Compound & Symmetry & Case & Functional & Remark & Defect formation enthalpy ΔHf [eV] \\
\hline
ZnGeO3 ilmenite & - & neutral vacancy on the zinc sublattice, 40-atom supercell, elemental reference states & MACE-MPA-0 (machine-learned potential) & - & 4.50 \\
In2Al5As7 (indium aluminum arsenide) & I-4m2 & neutral antisite aluminum on the arsenic sublattice (site 4 of 4), 28-atom supercell, elemental reference states & PBEsol & - & 3.53 \\
IrO2 & P42/mnm & neutral O vacancy, 24-atom cell, O-rich & PBE & - & 3.29 \\
CoNi3Si4 (cobalt nickel silicide) & Pm & neutral antisite silicon on the nickel sublattice (site 3 of 3), 32-atom supercell, elemental reference states & r²SCAN & doubtful: it includes the strain energy of another functional's geometry & 2.64 \\
In5Al2N7 & C2 & neutral In vacancy (site 1 of 3), 28-atom cell, from the pure elements & LDA & doubtful: it includes the strain energy of another functional's geometry & 6.27 \\
Al-Os compound Al13Os4 & P-1 & neutral antisite osmium on the aluminum sublattice (site 5 of 7), supercell of 34 atoms, under osmium-rich conditions & AM05 & doubtful: it includes the strain energy of another functional's geometry & 0.90 \\
In2Cu2S3Se & C2 & neutral antisite selenium on the sulfur sublattice (site 2 of 2), 32-atom supercell, elemental reference states & PBEsol & - & 0.26 \\
Ga8Se7S & P3m1 & neutral vacancy on the gallium sublattice (site 5 of 8), 48-atom supercell, elemental reference states & PET-OMat-S+D3(BJ) (machine-learned potential) & - & 2.55 \\
KNbO3 & Amm2 & neutral O vacancy (6-fold site), 30-atom cell, from the pure elements & PBE & - & 5.16 \\
Mg2HgZn2Te5 (magnesium mercury zinc telluride) & Cm & neutral magnesium self-interstitial, 30-atom supercell, elemental reference states & PBE & - & 0.52 \\
InBPSb & R3m & neutral In vacancy, 28-atom cell, from the pure elements & PW91 & doubtful: it includes the strain energy of another functional's geometry & 1.79 \\
InAlN2 (indium aluminum nitride) & I-42d & neutral interstitial copper, 32-atom supercell, elemental reference states & SevenNet-l3i5 (machine-learned potential) & - & 3.46 \\